First-principles data

ordered Hf0.5Ti0.5Te5 (space group Amm2), isolated sheet, thickness of 2 layers | PBE (remark: doubtful) | density of states within about 0.2 eV of the Fermi level 0.074 states/eV per atom
NaAlSi (space group P4/nmm) | PBE+D3(BJ) | density of states within about 0.2 eV of the Fermi level 0.134 states/eV per atom
D03-ordered Fe3Al (110) surface, 8.0 Å thick film | LDA | density of states within about 0.2 eV of the Fermi level 0.949 states/eV per atom | spin polarisation near the Fermi level -41.65 % | largest spin moment on one atom 2.430 μB
Pt (space group Fm-3m), (110) surface, 7.0 Å film | LDA | density of states within about 0.2 eV of the Fermi level 1.957 states/eV per atom
WGe2 (001) surface (space group I4/mmm), 12.4 Å thick film | revPBE | density of states within about 0.2 eV of the Fermi level 0.724 states/eV per atom
InAuSb2 (space group P3m1) | PBEsol | density of states within about 0.2 eV of the Fermi level 0.524 states/eV per atom | mean Fermi velocity 6.581 10⁵ m/s
bcc Fe (110) surface (space group Im-3m), 10.0 Å thick film | PBEsol | density of states within about 0.2 eV of the Fermi level 1.188 states/eV per atom | spin polarisation near the Fermi level 10.55 % | largest spin moment on one atom 2.589 μB
LaNi2Si (11-20) surface (space group R-3m), 4.0 Å thick film | r2SCAN | density of states within about 0.2 eV of the Fermi level 0.853 states/eV per atom
TiRuNiAl (space group P4mm) | r2SCAN | density of states within about 0.2 eV of the Fermi level 0.325 states/eV per atom | mean Fermi velocity 4.170 10⁵ m/s
Pt2GeSi (space group Pmn21) | optB88-vdW | density of states within about 0.2 eV of the Fermi level 0.243 states/eV per atom
NaBi (101) surface (space group P4/mmm), 16.9 Å thick film | r2SCAN+rVV10 (remark: doubtful) | density of states within about 0.2 eV of the Fermi level 0.379 states/eV per atom
Si2CGe (100) surface (space group P-4m2), 12.2 Å thick film | r2SCAN | density of states within about 0.2 eV of the Fermi level 0.125 states/eV per atom
α-NaFeO2 (space group R-3m) | PBE (remark: not the ground state) | density of states within about 0.2 eV of the Fermi level 0.347 states/eV per atom | mean Fermi velocity 1.130 10⁵ m/s | spin polarisation near the Fermi level 1.61 % | largest spin moment on one atom 3.823 μB; vs experiment: NaFeO2 (β, Pna21): ordered moment = 4.2 μB (for Fe, 290 K)
B1 TaC (001) surface, 17.9 Å thick film | PBEsol | density of states within about 0.2 eV of the Fermi level 0.333 states/eV per atom
orthorhombic NiGe (space group Pnma), (001) surface, 5.7 Å film | revPBE | density of states within about 0.2 eV of the Fermi level 0.550 states/eV per atom
MgZn2-type HfAl2 (10-10) surface, 13.5 Å thick film | PBEsol | density of states within about 0.2 eV of the Fermi level 0.450 states/eV per atom
FeCo (space group Cmmm), (010) surface, 12.1 Å film | PBE | density of states within about 0.2 eV of the Fermi level 0.939 states/eV per atom | spin polarisation near the Fermi level -65.92 % | largest spin moment on one atom 2.830 μB
Co2CuAl, (001)-cut slab, film thickness ~8 Å, plane indexed on the ordered lattice | r2SCAN | density of states within about 0.2 eV of the Fermi level 0.584 states/eV per atom | spin polarisation near the Fermi level -38.81 % | largest spin moment on one atom 1.863 μB
Nb (space group Im-3m) | PBE | density of states within about 0.2 eV of the Fermi level 1.472 states/eV per atom | mean Fermi velocity 5.771 10⁵ m/s
HfPtGe2 (space group Pmn21) | AM05 | density of states within about 0.2 eV of the Fermi level 0.362 states/eV per atom
AgCuIn4 (100) surface (space group I422), 13.5 Å thick film | r2SCAN (remark: doubtful) | density of states within about 0.2 eV of the Fermi level 0.382 states/eV per atom
ThCd2 (11-20) surface (space group P6/mmm), 7.5 Å thick film | PBEsol | density of states within about 0.2 eV of the Fermi level 1.095 states/eV per atom
PdNi, (110)-cut slab, ~9 Å thick ({100} of the parent cubic lattice), outermost Pd replaced by Cu | PBEsol | density of states within about 0.2 eV of the Fermi level 1.601 states/eV per atom | spin polarisation near the Fermi level -74.03 % | largest spin moment on one atom 0.721 μB
alpha-Ti (0001) surface (space group P63/mmc), 16.2 Å thick film | r2SCAN | density of states within about 0.2 eV of the Fermi level 1.276 states/eV per atom
RuCuAg (space group I4mm) | PBEsol | density of states within about 0.2 eV of the Fermi level 0.887 states/eV per atom | mean Fermi velocity 3.976 10⁵ m/s
fcc Cu (311) surface, 10.7 Å thick film | PBEsol | density of states within about 0.2 eV of the Fermi level 0.293 states/eV per atom
NbCo2Al (110) surface (space group P4/mmm), 7.9 Å thick film | r2SCAN | density of states within about 0.2 eV of the Fermi level 1.038 states/eV per atom
SrBi3, (111)-cut slab, t ≈ 12 Å, outermost Bi atoms replaced with Tl | PBEsol (remark: doubtful) | density of states within about 0.2 eV of the Fermi level 0.362 states/eV per atom
Ti2NbN3 (001) surface (space group I4/mmm), 6.4 Å thick film | PBE | density of states within about 0.2 eV of the Fermi level 0.352 states/eV per atom
Sr2HfRuO6 (100) surface (space group I4/m), 11.2 Å thick film | r2SCAN | density of states within about 0.2 eV of the Fermi level 0.154 states/eV per atom | spin polarisation near the Fermi level -100 % | largest spin moment on one atom 1.074 μB
TaRu (11-20) surface (space group R-3m), 4.4 Å thick film | LDA | density of states within about 0.2 eV of the Fermi level 1.169 states/eV per atom
In (001) surface (space group Cmce), 7.6 Å thick film | PBE+D3(BJ) (remark: doubtful) | density of states within about 0.2 eV of the Fermi level 0.444 states/eV per atom